Calculated properties

| Compound | System | Functional | Remark | Result |
|---|---|---|---|---|
| otherwise H-passivated Ge(001)-2×1 surface | reaction SiH3CH3(g) → SiH2CH3* + H* (dissociative adsorption; SiH2CH3 goes to the Ge atom and H to the Sn atom) at the two atoms of one dimer (bare Ge and bare Sn), 2.56 nm² cell | HSE06-D3(BJ)//r²SCAN+rVV10 with a ωB97M-V cluster correction | not checked against measurements | reactant adsorption energy (negative if bound) -0.58 eV; energy of the product relative to the separated reactants -1.53 eV |
| pristine rutile SnO2(110) | ligand transfer O* + BBr3 → O-BBr2* + Br*, which hands Br to a top Sn atom (originally bonded to 5 O), 1.29 nm² cell | rev-vdW-DF2//r²SCAN+rVV10 | not checked against measurements; sensitive to the slab's thickness | reactant adsorption energy before reaction (negative means binding) -0.91 eV; E(product) − E(separated reactants) -2.89 eV |
| slab of Si(110) whose top-layer atoms are each capped with one F | etch step (*Si)(*SiF)SiF2 + H2O(g) → (*Si)SiF2(OH) + *SiHF (H2O breaking the Si-Si chain bond; once the site has reacted with 1 F2), 1.25 nm² cell | HSE06-D3(BJ)//r²SCAN+rVV10 with a ωB97M-V cluster correction | not checked against measurements | E_ads of the reactant (negative if bound) -0.47 eV; E(product) − E(separated reactants) -0.92 eV |
| hydroxylated β-Ga2O3(010), with 5.8 terminal OH and 5.8 bridging OH per nm² | reaction O-H* + Sn(OMe)4 → O-Sn(OMe)3* + MeOH (first ligand exchange), 1.37 nm² cell | HSE06-D3(BJ)//r²SCAN+rVV10 | not checked against measurements; other bonds change too | reactant adsorption energy (negative if bound) -3.62 eV |
| clean (10-10)-oriented slab of wurtzite ZnO | ligand transfer O* + WOF4 → O-WOF3* + F*, which hands F to a top Zn atom (originally bonded to 3 O), 1.34 nm² cell | r²SCAN+rVV10 | not checked against measurements | reactant adsorption energy before reaction (negative means binding) -2.59 eV; E(product) − E(separated reactants) -2.12 eV; E_rxn at the lowest-energy site found, separated reactants → product -2.27 eV |
| α-cristobalite SiO2(101) with a single-silanol surface concentration of 4.9 × 10¹⁴ cm⁻² | reaction O-SiH2(NHtBu)* + MeOH → O-SiH2(OMe)* + tBuNH2 (co-reactant's ligand exchange; following O-H* + SiH2(NHtBu)2 → O-SiH2(NHtBu)* + tBuNH2; the grafted Si is bonded to one O of the surface), 1.63 nm² cell | HSE06-D3(BJ)//r²SCAN+rVV10 with a CCSD(T) cluster correction | not checked against measurements | E_ads before reaction (negative = bound) -0.82 eV; reaction energy from separated reactants to separated products -0.17 eV |
| β-Si3N4(0001) with 6.0 Si-H and 6.0 NH per nm² | etch step (*N)2(*NH)SiH + HCl(g) → (*N)2SiHCl···*NH2 (HCl adding across the Si-N back bond (to *NH)), 1.50 nm² cell | HSE06-D3(BJ)//r²SCAN+rVV10 | not checked against measurements | E_ads of the reactant (negative if bound) -0.33 eV |
| Si0.5Ge0.5(100)-(2×1), with one H on each dimer atom | etch step (*GeH)(*Si)2SiH + HCl(g) → (*Si)2SiHCl + *GeH2 (HCl breaking the Si-Ge dimer bond), at the Si that starts bonded to H at 1.49, Si at 2.35, Si at 2.36 and Ge at 2.46 Å, whose 2.46 Å bond breaks, 1.22 nm² cell | HSE06-D3(BJ)//r²SCAN+rVV10 | not checked against measurements; one random arrangement of the alloy | E_ads of the reactant (negative if bound) -0.19 eV; E(product) − E(separated reactants) -0.88 eV |
| otherwise H-passivated Ge(001)-2×1 surface | reaction Sb(CH3)3(g) → Sb(CH3)2* + CH3* (dissociative adsorption) at the two atoms of one dimer (bare Ge and bare Ge), 2.56 nm² cell | rev-vdW-DF2//r²SCAN+rVV10 | not checked against measurements | reactant adsorption energy (negative if bound) -1.21 eV; energy of reaction from isolated reactants to product, at the best site identified -1.98 eV |
| SnF4(001) surface | ligand transfer F* + AlCl2(CH3) → Cl* + AlFCl(CH3), which hands Cl to a top Sn atom (originally bonded to 6 F), 1.65 nm² cell | RPBE//r²SCAN+rVV10 | not checked against measurements | reactant adsorption energy before reaction (negative means binding) -0.81 eV; reaction energy from the separated reactants to the separated products -0.43 eV; reaction energy before product desorption, relative to the separated reactants -0.58 eV; E_des(product) 0.14 eV |
| hydroxylated monoclinic ZrO2(-111), with 2.3 terminal OH, 2.3 bridging OH and 2.3 H2O per nm² | etch step HBr(g) → Br (on 1 Zr) + H (on 1 O) (HBr splitting its H-Br bond, starting over Zr and O), 1.33 nm² cell | r²SCAN+rVV10 | not checked against measurements | E_ads of the reactant (negative if bound) -0.43 eV; E(product) − E(separated reactants) -1.66 eV; energy of the same dissociation from the separated reactants to its lowest product found, which may be bonded otherwise than in the equation -1.71 eV |
| LaF3(0001) | ligand transfer F* + HCOOH → HCOO* + HF, which hands HCOO to a top La atom (originally bonded to 9 F), 1.33 nm² cell | rev-vdW-DF2//r²SCAN+rVV10 | not checked against measurements | reactant adsorption energy before reaction (negative means binding) -0.87 eV; reaction energy from the separated reactants to the separated products 0.06 eV; reaction energy before product desorption, relative to the separated reactants -0.77 eV; E_des(product) 0.83 eV |
| hydroxyl-terminated hexagonal La2O3(0001) with a surface OH density of 10.0 nm⁻² | reaction OH* + H2O2 → OOH* + H2O (surface group's replacement), 1.20 nm² cell | HSE06-D3(BJ)//r²SCAN+rVV10 | not checked against measurements | reactant adsorption energy (negative if bound) -1.25 eV; reaction energy at the most stable site found, from separated reactants to separated products -0.53 eV |
| pristine GaSb(110) | etch step *Ga + *SbH2 + HBr(g) → *Ga-Br + SbH3(g) (HBr turning SbH2 into SbH3; once the site has reacted with 2 HBr), 1.58 nm² cell | RPBE//r²SCAN+rVV10 | not checked against measurements | E_ads of the reactant (negative if bound) -0.03 eV; reaction energy from separated reactants to separated products 0.04 eV; reaction energy from separated reactants to separated products at the most favorable site found -0.68 eV; energy of the adsorbed products relative to the separated reactants 0.34 eV |
| LiF(100) | ligand transfer F* + BBr3 → Br* + BFBr2, which hands Br to a top Li atom (originally bonded to 5 F), 1.18 nm² cell | r²SCAN+rVV10 | not checked against measurements | reactant adsorption energy before reaction (negative means binding) -0.86 eV; reaction energy from the separated reactants to the separated products -0.36 eV; reaction energy before product desorption, relative to the separated reactants -0.77 eV; E_des(product) 0.41 eV |
| amorphous Si2N2O with 1.7 NH2, 3.4 OH and 3.4 NH per nm² | etch step (*NH)2(*O)SiF + HCl(g) → (*NH)2SiClF + *OH (HCl breaking the Si-O back bond), at the Si that starts bonded to F at 1.59, O at 1.64, N at 1.69 and N at 1.71 Å, whose 1.64 Å bond breaks, 1.18 nm² cell | r²SCAN+rVV10 | not checked against measurements; a proton is already shared or passed in the adsorbed state; one patch of a glass that a learned potential made; one site of one small amorphous model; the surface is metastable, as it has a lower form | E_ads of the reactant (negative if bound) -0.92 eV |